Computed values

With r2SCAN+rVV10, we obtain for La2GaBi in Cmcm an optical reflectivity R at 450 nm of 44 %, an optical reflectivity R at 550 nm of 42 %, an optical reflectivity R at 633 nm of 43 % and an optical reflectivity R at 650 nm of 44 %.